Calculated properties

## In3GaBSb5 (R3m), -2% uniaxial strain along [0001]
r²SCAN results
average transverse strain: 0.526 %